First-principles data

With r²SCAN on HSE06 geometries, we obtain for an Os_{Si} center in alpha-quartz silicon(IV) oxide in P3_221 (charge -1, spin 3/2, about C2 symmetry, nucleus: O with 1 Si at 1.60 Å and 1 Os at 1.94 Å, 1.94 Å from the atom with the most spin, mean of 2 alike) a Voronoi spin population of the atom of 0.179 electrons.